Calculated properties

Task: estimate the HSE06 hybrid DFT result for the point defect Au_Hf in HZO (Cmmm).
Answer: minimum Au–O interatomic distance in charge state -3 2.05 Å and displacement of Au from the lattice site in charge state -3 1.03 Å

Task: estimate the HSE06 hybrid DFT result for the point defect Auᵢ in monoclinic hafnium oxide (remark: this charge state isn't settled).
Answer: minimum Au–O interatomic distance in charge state -2 2.30 Å and minimum Au–O interatomic distance in charge state -3 2.30 Å

Q: What does DD-RSH-CAM give for the point defect Au_In in indium gallium zinc oxide (R3m)?
A: The minimum Au–O interatomic distance in charge state +2 is 2.00 Å, the displacement of Au from the lattice site in charge state +2 is 0.01 Å, the minimum Au–O interatomic distance in charge state +1 is 2.01 Å, the displacement of Au from the lattice site in charge state +1 is 0.01 Å, the minimum Au–O interatomic distance in charge state 0 is 2.02 Å and the displacement of Au from the lattice site in charge state 0 is 0.01 Å.

Q: What does HSE06 hybrid DFT give for the point defect Au_Zr in tetragonal zirconia (remark: this charge state isn't settled)?
A: The minimum Au–O interatomic distance in charge state -3 is 2.37 Å and the displacement of Au from the lattice site in charge state -3 is 0.00 Å.